Computed values

amorphous Al<sub>2</sub>O<sub>3</sub> film surface with an areal OH density of 7.2/nm², reaction [C4H12NSi]* + Ru(tmm)(CO)3 → [C4H12NSi]Ru(tmm)(CO)2* + CO (Ru(tmm)(CO)3 = tricarbonyl(trimethylenemethane)ruthenium) at a full inhibitor layer of bis(dimethylamino)dimethylsilane (bound by SiMe2(NMe2)2 + H* → SiC4H12N* + C2H7N; 1.8 per nm²), less one molecule per cell,, A = 1.11 nm² per cell
functional: r2SCAN+rVV10
remark: not checked against measurements; one patch of a glass that a learned potential made; the slab has a lower form
reaction energy from the separated reactants to the adsorbed products: 0.46 eV
net reaction energy with reactants and products at infinite separation: 0.72 eV

substitutional Sn on an Ga site with added H near the amorphous SiO<sub>2</sub>/amorphous InGaZnO<sub>4</sub> interface, 2.6 angstroms inside the InGaZnO<sub>4</sub> (amorphous) from interface 1
functional: HSE06
remark: one site in one model
net spin magnetic moment in charge state +2: 0.00 μB

one Ne atom on free-standing monolayer h-BN with a divacancy, at the TS for diffusion through the layer
functional: r2SCAN+rVV10
remark: bonds of the sheet break open
highest harmonic vibrational frequency of the guest (sheet fixed): 270 1/cm
harmonic frequency of the adsorbate's 2nd highest mode (frozen substrate): 254 1/cm
imaginary frequency ν<sub>i</sub> of the reaction-coordinate mode (fixed membrane): 114 1/cm

free-standing (001) slab of polar orthorhombic (Pca21) HfO<sub>2</sub> with 6 cation layers, [001] polar axis, oxygen replaced with nitrogen on the positive face and with fluorine on the negative, 1 per face per 26 Å² cell
functional: r2SCAN+rVV10
remark: not checked against measurements; rough, as the bare film leaves this phase
energy change from the bare film (per pair of charges put on the faces, taking up HF and NH3 and giving off H2O, negative if favorable): 2.530 eV

step in which adsorbed CH<sub>3</sub>CH and adsorbed O react to give adsorbed CH<sub>3</sub>C and adsorbed OH on Ru(10-11)
functional: rev-vdW-DF2
remark: this method missed its lab check
E<sub>a</sub> relative to separately adsorbed reactants: 0.99 eV

wurtzite-phase Al<sub>0.83</sub>Sc<sub>0.17</sub>N in which 2.08% vacancies on the cation sublattice are compensated by 2.08% vacancies on the nitrogen sublattice, unstressed, disorder represented by a single Al<sub>39</sub>Sc<sub>8</sub>N<sub>47</sub> quasirandom cell
functional: r2SCAN
basal-plane static dielectric constant at fixed strain: 8.87
static dielectric tensor component ε<sub>33</sub> at fixed strain: 11.44

gas-phase reaction WOI → WI + O
functional: a collision-limit estimate on PBE0-D3(BJ) with Lindemann falloff
remark: not checked against measurements
upper bound on the rate constant as log10(k/s⁻¹), 300 °C, 100 Pa N<sub>2</sub>: -52.7

H-doped 180° (100) domain wall (H on the O site) in the polar orthorhombic Pca2_1 phase of HfO<sub>2</sub>, with the tetragonal pattern reversed and the polar layers in register, charge +1, defect at (0.25, 0.75, 0.25) of the non-polar parent's cell, 3-fold O site, one defect per 51 Å² of wall
functional: r2SCAN+rVV10
remark: not checked against measurements; uncorrected for its images' field, which can attract the wall
abs(E<sub>domain</sub> 1 − E<sub>domain</sub> 2) of the defect: 0.000 eV

amorphous InGaZnO4, Ga atom (neighbours O at 1.83, 1.84 and 1.86 Å; H at 1.59 Å; nearest metal Zn at 2.91 Å; 1.59 Å from the defect) at an O vacancy holding one H (charge -1; as H on metal; the missing O was bonded to 1 In, 1 Ga and 1 Zn; nearest metals Ga at 1.8 Å, Zn at 2.1 Å, In at 2.6 Å, Zn at 2.7 Å and Zn at 3.3 Å)
functional: HSE06 ΔSCF on r2SCAN geometries
remark: not checked against measurements; a learned potential made the glass; it may ionize in a larger cell; metals trap two of the electrons, and in HSE06 such forms are almost never as stable as charge +1; includes a lasting rearrangement of the glass; without the cell's charged background, about 0.2 eV higher per unit of positive charge
Ga 2p binding energy relative to the average for gallium in the defect-free film: -0.05 eV

reaction cod* → cyclo[CCH2CH2CHCHCH2CH2CH]* + H* on Rh(211), cod: 1,5-cyclooctadiene
functional: rev-vdW-DF2
stretched C-H bond length in the TS geometry (bond breaking): 1.57 Å
magnitude of the imaginary vibrational wavenumber at the saddle point, slab kept rigid: 739 1/cm
net adsorbate charge at the transition state from Bader analysis: -0.21 e
ZPE difference between transition state and initial state: -0.17 eV

interstitial H in amorphous Ga2O3, 180-atom sample no. 5
functional: HSE06
remark: a learned potential made the glass; the activation energy is too high, to judge by measurements
percolation barrier for migration, referenced to the deepest site, charge +1: 1.41 eV

gas-phase dissociation n-Si4H10 → SiH3SiHSiH2SiH3 + H, parent molecule: tetrasilane
functional: r2SCAN-D4//ωB97X-D3(BJ)
remark: not checked against measurements
bond dissociation energy D_0: 3.45 eV